When O_i in low-density a-InGaZnO₄ (ρ = 5.24 g/cm³) (at a site where it rests at charge 0 as a peroxide ion, with O bonded to Ga at 1.87 Å, Zn at 2.11 Å, and O bonded to Ga at 1.91 Å, In at 2.54 Å) is calculated with DFT (r2SCAN) (remark: a learned potential made the glass; not checked against measurements, and a related check on crystals missed; a single hole may be bound too weakly; one site in one model; a lower form of another sort isn't counted), the (0/−1) defect level below the bottom of the conduction band is 0.41 eV and the (0/−1) defect level above the top of the valence band is 0.84 eV.